When tetragonal AlNiTi2 (I4/mmm, #139) is calculated with DFT (PBEsol), the formation energy is -0.43 eV/atom.
When orthorhombic ordered In0.5Ga0.5Se (Pmm2, #25) is calculated with MACE-MPA-0+D3(BJ) (machine-learned potential), the formation energy is -0.53 eV/atom.
We ran DFT (r2SCAN) on orthorhombic VBaS3 (remark: doubtful: this method may have relaxed the cell to another structure than the given one) and found that its formation energy is -1.69 eV/atom.
We ran DFT-LDA on monoclinic Ga6PSb3As2 (C2, #5) (remark: doubtful: it includes the strain energy of another functional's geometry) and found that its formation energy is -0.19 eV/atom.
When cubic Pd2Si (Fm-3m, #225) is calculated with DFT-LDA (remark: doubtful: it includes the strain energy of another functional's geometry), the formation energy is -0.65 eV/atom. Measurements on Pd2Si (P-62m) find a formation enthalpy of -240.2 kJ/mol.
When monoclinic Sn6Au3Ni2Co (C2/m, #12) is calculated with DFT (r2SCAN), the formation energy is -0.15 eV/atom.
We ran DFT (PBEsol) on orthorhombic Co4Hf3Si4 (Immm, #71) and found that its formation energy is -0.88 eV/atom.
When Sc3CoCu2 (P4/mmm) is calculated with DFT (PBEsol), the formation energy is -0.30 eV/atom.
When monoclinic Fe2Cs2I5Br (Cm, #8) is calculated with SCAN+rVV10 (remark: doubtful: it includes the strain energy of another functional's geometry), the formation energy is -1.18 eV/atom.
When rhombohedral Sc2Te3 (R-3, #148) is calculated with r2SCAN+SOC (remark: doubtful: it includes the strain energy of another functional's geometry), the formation energy is -1.45 eV/atom.
When rhombohedral Al7Pd2Y3 (R-3m, #166) is calculated with DFT (r2SCAN), the formation energy is -0.76 eV/atom.
When Sc4SbTeSeS (P2/m) is calculated with DFT (r2SCAN), the formation energy is -1.60 eV/atom.
We ran PET-MAD-S 1.6 (machine-learned potential) on tetragonal Ag4YLa5 (P4/mmm, #123) and found that its formation energy is -0.20 eV/atom.
When monoclinic HgCu2SiTe3S (Cm, #8) is calculated with DFT (r2SCAN), the formation energy is -0.22 eV/atom.
We ran hybrid DFT (HSE06) on PtSbSe (P213) (remark: doubtful: it includes the strain energy of another functional's geometry) and found that its formation energy is -0.51 eV/atom.
When tetragonal In4AgMg5 (P4/mmm, #123) is calculated with DFT (r2SCAN), the formation energy is -0.14 eV/atom.
We ran DFT (r2SCAN) on Cu2GeSeTe2 (Imm2) and found that its formation energy is -0.17 eV/atom.
We ran hybrid DFT (HSE06) on hexagonal BiAu (P6_3/mmc, #194) (remark: doubtful: it includes the strain energy of another functional's geometry) and found that its formation energy is -0.03 eV/atom.
When BaAlSiF (P4/nmm) is calculated with SevenNet-l3i5 (machine-learned potential), the formation energy is -1.66 eV/atom.
When Ti2PdZn (I4/mmm) is calculated with mBEEF (remark: doubtful: it includes the strain energy of another functional's geometry), the formation energy is -0.40 eV/atom.
When V6Pb2O (P-3m1) is calculated with DFT (r2SCAN), the formation energy is -0.35 eV/atom.
We ran hybrid DFT (HSE06) on monoclinic W2MoBaSe3 (P2_1/m, #11) (remark: doubtful: it includes the strain energy of another functional's geometry) and found that its formation energy is -0.79 eV/atom.
We ran N12 on monoclinic Li2Na3SbO5 (Cm, #8) and found that its formation energy is -1.61 eV/atom.
We ran DFT (PBEsol) on orthorhombic Ga5InP6 (Pmm2, #25) and found that its formation energy is -0.36 eV/atom.